First-principles data

trigonal Al2Ga3InSb6 [P31m] was studied in PBEsol, where its E_mix (ref. InGaSb2 and AlGaSb2, both P3m1) equals -2.675 meV per atom.